Tl₅Y₃ (space group Cmcm) | r²SCAN | nearest neighbours (Y–Tl) 3.09 Å | nearest neighbours (Tl–Tl) 3.12 Å